## AgPbP (R3m)
WC results
remark: doubtful: the gap is so narrow that the bands may be inverted
average electron effective mass: 0.07 m_e

## AlAsPTl (No. 8)
r²SCAN results
average electron effective mass: 0.07 m_e

## Mg3Cd3HfO8 (C2/m)
HLE16 results
average electron effective mass: 0.34 m_e

## ordered CaGaAlSe₁.₅S₂.₅ (No. 1)
HSE06 results
remark: doubtful
average electron effective mass: 0.48 m_e

## As2Sb2S3Se3 (R3m)
rVV10 results
average electron effective mass: 0.25 m_e

## Ag2SnSTeSe (Cc)
HISS results
average electron effective mass: 0.14 m_e

## K₆OTe₂ (No. 225)
r²SCAN results
average electron effective mass: 0.34 m_e

## Ge₃OSe₅ (No. 1)
LDA results
average electron effective mass: 0.55 m_e

## ordered CsZn₀.₅Mg₀.₅IBr₂ (No. 139)
r²SCAN results
average electron effective mass: 0.31 m_e

## Li₃S₃TaTe (No. 160)
r²SCAN results
remark: doubtful
average electron effective mass: 1.79 m_e

## AgGaTe2 (I-42d)
r²SCAN+D3(BJ) results
average electron effective mass: 0.08 m_e

## RbS₂Tl (No. 187)
PBEsol+D3(BJ) results
average electron effective mass: 0.33 m_e

## CdLi₂Se₂SiTe₂ (No. 42)
r²SCAN results
remark: doubtful
average electron effective mass: 0.27 m_e

## ordered Sc₀.₅In₀.₂₅Al₀.₂₅N (No. 10)
PBEsol results
average electron effective mass: 0.49 m_e

## ordered FrNaTe₀.₇₅Se₀.₂₅ (No. 107)
r²SCAN+D4 results
average electron effective mass: 0.22 m_e

## ordered Sc₀.₅Al₀.₅YN₂ (No. 10)
TM results
remark: doubtful: the gap is so narrow that the bands may be inverted
average electron effective mass: 0.26 m_e

## gallium niobate (No. 109)
r²SCAN results
average electron effective mass: 1.16 m_e

## C₃CdN₆Sr₂ (No. 12)
LDA results
average electron effective mass: 0.72 m_e

## ordered LiBeP₀.₅As₀.₅ (No. 99)
HSEsol results
average electron effective mass: 0.31 m_e

## ordered Ga₂S₂Te₀.₅Se₀.₅ (No. 44)
LAK results
average electron effective mass: 0.46 m_e

## Hf₂LaNaO₆ (No. 146)
HSE06 results
average electron effective mass: 1.58 m_e

## CsAcSe2 (P63/mmc)
r²SCAN results
average electron effective mass: 0.56 m_e

## O₉Sn₂Sr₃Ti (No. 164)
r²SCAN-L results
average electron effective mass: 1.01 m_e

## PbSn₄Te₅ (No. 166)
HISS results
remark: doubtful
average electron effective mass: 0.13 m_e

## ordered Mg₁.₅Zn₀.₅SnO₃ (No. 6)
mTASK results
remark: doubtful
average electron effective mass: 0.75 m_e

## Cd2Be4SOTe4 (C2)
r²SCAN results
average electron effective mass: 0.23 m_e

## ordered Mg₀.₂₅Zn₁.₇₅SO (No. 8)
mTASK results
average electron effective mass: 0.25 m_e

## Cs₂S₄SrZn₂ (No. 12)
LDA results
average electron effective mass: 0.26 m_e

## BrHILi (No. 6)
LDA results
average electron effective mass: 0.34 m_e

## AuCs₅O₂Te (No. 123)
OFR2 results
average electron effective mass: 1.01 m_e

## Hg2SiSe3S (P1)
PBEsol results
average electron effective mass: 0.12 m_e

## PtS₁₀Sn₂Ti₂ (No. 164)
rev-vdW-DF2 results
remark: doubtful: the gap is so narrow that the bands may be inverted
average electron effective mass: 0.98 m_e